Q: What does r2SCAN+rVV10 give for an inhibitor layer of (dimethylamino)trimethylsilane (bound by SiMe3(NMe2) → SiC5H14N* + ½ H2) on bare Ru(0001) slab (1.57 nm² surface unit cell, packing density 0.6 molecules/nm²)?
A: The mean length of the C-Ru bonds to the surface is 2.31 Å, the mean length of the N-Ru bonds to the surface is 2.30 Å, the mean Bader charge of a molecule's largest adsorbed fragment is -0.27 e and the change in the cell's dipole moment from the uninhibited surface (positive if its positive end points outward) is 0.88 e Å.